First-principles data

| Compound | System | Functional | Remark | E<sub>seg</sub> relative to a substitutional site in bulk IrAl (negative if bound) [eV] |
|---|---|---|---|---|
| P substituting for Al at the Σ3 (112)[1-10] symmetric tilt grain boundary in CsCl-type IrAl | substituting for Al 1.3 Å from the boundary plane, one solute atom per 0.88 nm² | DFT (r2SCAN) | not checked against measurements | -1.18 |